Simulation summary

Q: What does r²SCAN on HSE06 geometries give for Al on Si's site next to N on O's site in HfSiO4 (space group I41/amd) (charge +1, spin 1/2, about C1 symmetry, nucleus: O with 1 N at 1.43 Å, 1 Si at 1.75 Å and 2 Hf at 2.42 to 2.43 Å, 1.43 Å from the atom with the most spin) (remark: this charge is never the stable one; in a test radical the isotropic part was over 25% off the all-electron value)?
A: The isotropic ¹⁷O hyperfine coupling a is -20.3 MHz and the axial ¹⁷O hyperfine coupling b (A∥ = a + 2b) is -10.8 MHz.

Task: estimate the r²SCAN on HSE06 geometries result for Pb on Ga's site in β-Ga2O3 (space group C2/m) (charge 0, spin 1/2, on the Ga site with 6 O at a mean 2.00 Å, about Cs symmetry, nucleus: O with 3 Ga at 1.86 to 2.07 Å and 1 Pb at 2.34 Å, 2.34 Å from the atom with the most spin, mean of 2 alike) (remark: this charge is never the stable one; in a test radical the isotropic part was over 25% off the all-electron value).
Answer: isotropic ¹⁷O hyperfine coupling a -53.3 MHz and axial ¹⁷O hyperfine coupling b (A∥ = a + 2b) -11.2 MHz